First-principles data

Q: What does LAK on r2SCAN geometries give for F-43m CdTe containing 4.5×10²⁰ cm⁻³ of Na_Cd defects (3.12% of Cd sites) (neutral dopant repeated periodically, cell clamped at the dopant-free r2SCAN+rVV10 lattice, SO coupling ignored) (remark: the same calculation in HSE06 missed its lab check)?
A: The theoretical bandgap shift upon doping, measured between the host-like band edges is 0.045 eV.

Q: What does PBE0-D3(BJ)/SMD//B3LYP-D4 give for the aqueous cleavage of the Si-N bond of Si(CH3)(OH)2-NHSiH3 (a cluster model of SiCN) by HF2⁻ with NH4⁺ (3 further explicit waters, etchant at 1 mol/L, its parts already together, associative path) (remark: this method missed its lab check; ωB97M-V's Si-N barriers are far below those from measured etch rates)?
A: The Gibbs free energy barrier at 25 °C (largest rise from the reactants or any preceding minimum) is 61.0 kJ mol⁻¹ and the common logarithm of the transition-state theory (TST) rate per bond per second with 1 molar pre-associated etchant at 25 °C is 2.1.

Task: estimate the r2SCAN with a full core hole result for an O atom (of a hydroxyl; neighbours Zn at 1.87 Å (which has 4 O), Zn at 1.93 Å (4 O); H at 0.972 Å; 0.97 Å from the defect) at interstitial H (charge +1; as a hydroxyl; nearest metals Zn at 2.4 Å, Zn at 2.5 Å, Ga at 2.6 Å, Zn at 2.7 Å and Ga at 3.4 Å) in a-Ga-Zn-O (cation ratio Ga:Zn = 1:2) (smeared by 1 eV, energy axis anchored to the peak position measured for ZnO) (remark: such values missed their lab check; a learned potential made the glass; includes a lasting rearrangement of the glass).
Answer: oxygen K-edge XAS onset (0.25 Mb cross-section threshold) 533.57 eV, centroid energy of the O K-edge absorption spectrum between 528 and 548 eV 539.57 eV and O K-edge XAS peak position (only peak) 537.9 eV

Task: estimate the PBEsol on r2SCAN+rVV10 geometries result for (In, Mo) co-doped anatase TiO<sub>2</sub> (2 In_Ti + 1 Mo_Ti in 16 f.u.) (energetically preferred among sampled configurations, mechanically free, C2 structure, axes a ≤ b of the anatase parent cell) (remark: not checked against measurements).
Answer: mean Z*<sub>aa</sub>(Ti) 6.40 e, bb component of the Born effective charge tensor averaged over Ti sites 6.40 e, average c-axis Born charge of titanium 5.44 e, mean Z*<sub>aa</sub>(In) 4.00 e, bb component of the Born effective charge tensor averaged over In sites 4.00 e and average c-axis Born charge of indium 3.83 e